gas-phase ligand-exchange reaction ZrH₃F + SiH₄ → ZrH₄ + SiH₃F by collision-limit rate theory on ωB97M-V//ωB97X-D3(BJ) (remark: not checked against measurements; no saddle was found, and the real rate may be far lower) → log₁₀ of the upper-bound fraction of reactive collisions at 100 °C (infinite-pressure limit) -17.7, log₁₀ of the upper-bound fraction of reactive collisions at 200 °C (infinite-pressure limit) -14.0, log₁₀ of the upper-bound fraction of reactive collisions at 300 °C (infinite-pressure limit) -11.5, log₁₀ of the upper-bound fraction of reactive collisions at 400 °C (infinite-pressure limit) -9.8
gas-phase ligand-exchange reaction YCl₃ + Al(C₂H₅)₃ → Y(C₂H₅)Cl₂ + Al(C₂H₅)₂Cl by collision-limit rate theory on ωB97M-V//ωB97X-D3(BJ) (remark: not checked against measurements; no saddle was found, and the real rate may be far lower; the pair may be trapped as a complex) → log₁₀ of the upper-bound fraction of reactive collisions at 100 °C (infinite-pressure limit) -6.0, log₁₀ of the upper-bound fraction of reactive collisions at 200 °C (infinite-pressure limit) -4.5, log₁₀ of the upper-bound fraction of reactive collisions at 300 °C (infinite-pressure limit) -3.6, log₁₀ of the upper-bound fraction of reactive collisions at 400 °C (infinite-pressure limit) -2.9
gas-phase ligand-exchange reaction Ta(CH₃O)₅ + Al(CH₃)₃ → Ta(CH₃O)₄(CH₃) + Al(CH₃O)(CH₃)₂ by collision-limit rate theory on ωB97M-V//ωB97X-D3(BJ) (remark: not checked against measurements; no saddle was found, and the real rate may be far lower; the pair may be trapped as a complex) → log₁₀ of the upper-bound fraction of reactive collisions at 100 °C (infinite-pressure limit) -0.1, log₁₀ of the upper-bound fraction of reactive collisions at 200 °C (infinite-pressure limit) -0.1, log₁₀ of the upper-bound fraction of reactive collisions at 300 °C (infinite-pressure limit) -0.1, log₁₀ of the upper-bound fraction of reactive collisions at 400 °C (infinite-pressure limit) -0.1
gas-phase ligand exchange between YCl₃ and Al(N(CH₃)₂)3 to form Y(N(CH₃)₂)Cl₂ and Al(N(CH₃)₂)2Cl by collision-limit rate theory on ωB97M-V//ωB97X-D3(BJ) (remark: not checked against measurements; no saddle was found, and the real rate may be far lower; the pair may be trapped as a complex) → log₁₀ of the upper-bound fraction of reactive collisions at 100 °C (infinite-pressure limit) -2.5, log₁₀ of the upper-bound fraction of reactive collisions at 200 °C (infinite-pressure limit) -1.7, log₁₀ of the upper-bound fraction of reactive collisions at 300 °C (infinite-pressure limit) -1.2, log₁₀ of the upper-bound fraction of reactive collisions at 400 °C (infinite-pressure limit) -0.9